First-principles data

- orthorhombic ordered Ba0.125Sr0.125Ca0.75Se [Imm2, No. 44]: PBEsol+D3(BJ) (remark: doubtful: it includes the strain energy of another functional's geometry) mixing enthalpy with respect to Imma BaCa3Se4 and Imma SrCa3Se4 4.678 meV per atom